Formula, Case, Method, Remark, ¹⁷O quadrupolar coupling constant C_Q [MHz], Quadrupolar asymmetry parameter ηQ
"a-InGaZnO4 (low density, 4.75 g/cc)", "O atom (neighbours Ga at 1.81 Å (which has 4 O), Zn at 1.86 Å (3 O), Ga at 1.99 Å (3 O); 2.67 Å from the defect) at an O vacancy holding two H (charge 0; as two H on metals; the missing O was bonded to 1 Ga and 2 Zn; nearest metals Ga at 1.8 Å, Zn at 2.0 Å, Zn at 2.8 Å, In at 2.9 Å and Ga at 3.7 Å)", HSE06 on r²SCAN geometries, such values missed their lab check; a learned potential made the glass, 5.48, 0.56